{"formula": "rhombohedral SnNa3Cl6", "sg": "R3", "xc": "r2SCAN+rVV10", "valence-band separation E_v1 − E_v2 within the VBM spin channel [eV]": 2.30}
{"formula": "UAsSe", "sg": "P4/nmm", "xc": "r2SCAN", "volume-normalised absorption cross-section of a small spherical particle in water over 400–700 nm [μm²/μm³]": 18, "volume-normalised absorption cross-section of a small spherical particle in water over 700–1350 nm [μm²/μm³]": 5.3}